Computed values

Compound, Symmetry, System, measured, Theory, Result
LiRuSn4, "I4/mcm, tetragonal", -, -, rev-vdW-DF2, theoretical density 7.75 g cm⁻³; formation energy ΔE_cp relative to the most competing phases -33 meV atom⁻¹; Fermi-level density of states 0.45 per eV per atom
CsCuBeS2, "Cmme, orthorhombic", -, -, r²SCAN, E_form -1.02 eV per atom
GdRhSnH2, P63/mmc, -, -, r²SCAN, bulk modulus B 103 GPa
Eu2Rh5B4, "Fmmm, orthorhombic", -, -, r²SCAN, G-modulus 93 GPa; tensile modulus 237 GPa
TaWGeC, "P6_3mc, hexagonal", -, -, r²SCAN, computed band gap 0.00 eV
Mn2MoO4, "C2/m, monoclinic", -, -, r2SCAN+U, computed band gap 1.21 eV
U3HfSb5, "P6_3/mcm, hexagonal", -, -, r²SCAN, computed band gap 0.00 eV
LiZnHB2O5, "P1, triclinic", -, -, HSE, volume per atom 9.6 Å³/atom
TlTeBrCl6, P3m1, -, -, r2SCAN+rVV10, net magnetization 0.00 Bohr magnetons per atom
RbCdBr3, "Pnma, orthorhombic", -, density 4.68 g/cm³ (NH4CdCl3 type), r2SCAN+rVV10, theoretical density 4.73 g cm⁻³; cohesive energy E_c 2.78 eV per atom
PaCBr, "P4/nmm, tetragonal", -, -, r2SCAN+rVV10, theoretical density 8.67 g cm⁻³; cohesive energy E_c 6.47 eV per atom
Ta5Ge3B, "P6_3/mcm, hexagonal", non-spin-polarized, -, GGA-PBE, theoretical density 13.57 g cm⁻³; cohesive energy E_c 6.91 eV per atom; Fermi-level density of states 0.46 per eV per atom
TlAuS2, Pmmm, -, -, HSEsol, computed band gap 0.00 eV
CsHfF5, "P4/mmm, tetragonal", -, -, r²SCAN, theoretical density 4.45 g cm⁻³; formation energy ΔE_cp relative to the most competing phases 64 meV atom⁻¹; cohesive energy E_c 5.44 eV per atom
Mg3TeS2, "Cmc2_1, orthorhombic", -, -, r²SCAN, computed band gap 3.46 eV
GaSe, Fm-3m, -, GaSe (phase not stated): band gap 2.0 eV, GGA-PBE, computed band gap 0.00 eV